First-principles data

Formula; Space group; Case; Functional; Remark; top zone-centre optical mode [cm⁻¹]
BaSrAuGa; #160; -; PET-MAD-S 1.6 (machine-learned potential); without LO-TO splitting; 152
Ta2MoSi6; #21; -; r²SCAN; without LO-TO splitting; 424
RuAsSe; #14; -; GGA-PBEsol; without LO-TO splitting; 311
Au3NbSe2Te2; #35; in the Ag3NbSe2Te2 lattice; HSE; without LO-TO splitting; 284
PtZnC4N4; #132; -; HSE; without LO-TO splitting; 2338
CdAl4P4Te; #160; -; GGA-PBEsol; without LO-TO splitting; 442
BaSrAgBi; F-43m; -; r²SCAN; without LO-TO splitting; 98
V2CuRuNi2Ga2; #21; -; HISS; "doubtful: it relaxed to a cell whose proportions differ from the given one's by over 8%; without LO-TO splitting"; 304